1. copper dialuminide [I4/mcm], interstitial I atom (I_i), most stable site, I next to 8 Al and 4 Cu, host Al displaced off the lattice sites: r2SCAN meta-GGA closest I-Al contact 2.56 Å, closest I-Cu contact 3.13 Å, off-centre distance of iodine from the closest ideal aluminum site (vacated) 1.81 Å
2. Al3Sc [Pm-3m], interstitial I, most stable site, I takes a site of Al and pushes that atom out, I next to 10 Al and 4 Sc, host Al displaced off the lattice sites: r2SCAN meta-GGA closest I-Al contact 2.89 Å, closest I-Sc contact 2.94 Å, off-centre distance of iodine from the closest ideal aluminum site (vacated) 0.31 Å